Computed values

According to mBEEF, Sc2AgC [R-3m] has a formation energy of -0.45 eV/atom.

According to PBEsol, tetragonal ZrNbZn6 [No. 123] has a bulk elastic modulus of 123 GPa.

According to HSE06+D3, monoclinic SiBr2Cl [No. 12] (external pressure of 0.5 GPa) has a maximum distance from Cl to its first-shell neighbors of 2.030 Å and a relative change in volume ΔV/V_0 of -7.563 %.

According to r2SCAN, orthorhombic Hf3Zr2TiAu3Cu3 [No. 35] has a density of states within about 0.4 eV of the Fermi energy of 0.512 states/eV per atom, a highest zone-center phonon frequency of the computed cell of 235.2 cm-1 and an enthalpy of mixing ΔH_mix from the P4mm end members HfTiAuCu and HfZrAuCu of 8.894 meV atom⁻¹.

According to PBEsol on HSE06 bands+SOC, orthorhombic ordered Sc0.25In0.5Al0.25N [No. 38] (external pressure of 5 GPa) has an isotropic average of the electron mobility at T = 300 K of 902.9 cm²/(V s) and a p-type carrier mobility at 300 K (orientational average) of 17.71 cm²/(V s).

According to r2SCAN, trigonal CaScAu2Ga2 [No. 164] (at the lattice parameters of SrScAu2Ga2) has a density of states within about 0.2 eV of the Fermi energy of 0.425 states/eV per atom.

According to PBEsol, hexagonal Ti4GeC2Sb [No. 187] has a min. optical phonon freq. at Γ (imag. as negative) of 85.88 cm-1, a phonon-induced electrical resistivity parallel to the basal plane at 300 K of 16.22 μΩ cm, a phonon-limited resistivity along the c axis at 300 K of 42.94 μΩ cm, an electron-phonon coupling constant λ of 0.392 and a mean free path l_e of conduction electrons at 300 K of 5.758 nm.

At the r2SCAN level, ScZnPO [R-3m] shows an electron band mass of 1.04 m_e.

At the LDA level, trigonal NbBrCl [No. 156] (at the lattice parameters of VBrCl) (remark: doubtful: a missing or small moment may come from starting with too little spin, or none) shows a min. optical phonon freq. at Γ (imag. as negative) of 181.4 cm-1.

At the r2SCAN level, rhombohedral KHBr2 [No. 166] (at the lattice parameters of KHCl2) shows a min. optical phonon freq. at Γ (imag. as negative) of 77.09 cm-1, a mean clamped-ion dielectric constant of 2.494, a polarization-averaged long-wavelength refractive index of 1.579 and a birefringence (n_e − n_o) of 0.262.

At the LAK level, monoclinic NbW4Mo [No. 12] (external pressure of 4 GPa) shows a calculated band gap E_g of 0.00 eV.

At the r2SCAN level, monoclinic Mg2PtAuGa [No. 15] shows a density of states within about 0.4 eV of the Fermi energy of 0.293 states/eV per atom and a highest zone-center phonon frequency of the computed cell of 283.5 cm-1.

According to PBEsol, cubic TiRh3 [No. 221] (ε_[111] = -1.5%, uniaxial) has a min. optical phonon freq. at Γ (imag. as negative) of 172.5 cm-1.

According to LDA, orthorhombic Na3HF2 [No. 71] (uniaxial strain ∥ [001]: +1.6%, transverse dimensions constant) has an energy difference ΔE with respect to the unstrained lattice of 0.529 meV atom⁻¹ and a tension-positive uniaxial stress of 1.318 GPa.

According to PBEsol, rhombohedral ordered Cd0.75Hg0.25Se0.25Te0.75 [No. 160] (remark: without LO-TO splitting) has a highest Γ-point phonon frequency of 166 cm-1.

According to r2SCAN, YNiIn2 [Cmcm] has a formation energy of -0.54 eV/atom.

According to PBEsol, pyrochlore Lu2Zr2O7 has a single-crystal elastic constant C44 of 83.02 GPa, a Poisson's ratio (Hill) of 0.280, a longitudinal wave velocity of the polycrystalline aggregate of 6.243 km s⁻¹, a polycrystalline shear wave velocity of 3.450 km s⁻¹ and a θ_D^el of 491.9 K.

At the r2SCAN level, Sc3Zn2Sn [P4/mmm] shows a density of states within about 0.2 eV of the Fermi energy of 0.605 states/eV per atom, an isotropically averaged Drude plasma energy of 2.929 eV, an ab-plane unscreened plasma frequency of 3.305 eV, an intraband plasma energy for polarisation parallel to the c axis of 1.972 eV, a (ρλ)_avg over directions of 22.80 10⁻¹⁶ Ω m² and a basal-plane ρλ of 19.01 10⁻¹⁶ Ω m².

According to PET-OMat-S (machine-learned potential), trigonal ordered BeCdS1.5Se0.5 [No. 156] has a bulk elastic modulus of 60 GPa.

At the rigid-ion Morse (force field) level, high-temperature hexagonal barium aluminate (ε_[0001] = +1.5%, uniaxial) shows an energy difference ΔE with respect to the unstrained lattice of 1.733 meV atom⁻¹ and a tension-positive uniaxial stress of 2.518 GPa.

According to PBEsol, La2Rh [R-3m] (-2.4% biaxial strain in the (0001) plane, other dimensions held) (remark: doubtful: it relaxed to a cell whose proportions differ from the given one's by over 8%; without LO-TO splitting) has a highest Γ-point phonon frequency of 139 cm-1.

At the r2SCAN level, In6LuScO2 [Fm-3m] (on the lattice of Y6LuScO2) shows a calculated band gap E_g of 0.00 eV.

At the HSE06 level, rhombohedral ordered In0.6Ga0.4As0.2Sb0.8 [No. 160] (ε_[0001] = -0.75%, uniaxial) shows a calculated smallest direct gap of 0.155 eV, an energy difference ΔE with respect to the unstrained lattice of 0.504 meV atom⁻¹ and a tension-positive uniaxial stress of -0.689 GPa.

At the r2SCAN level, monoclinic KAgO2 [No. 15] shows a unit-cell edge length a of 6.751 Å, a lattice parameter b of 8.515 Å, a cell length c of 5.793 Å, a density ρ of 3.780 g/cm3, an average nearest-neighbor distance of 2.176 Å and a conventional unit cell angle β of 109.2 °.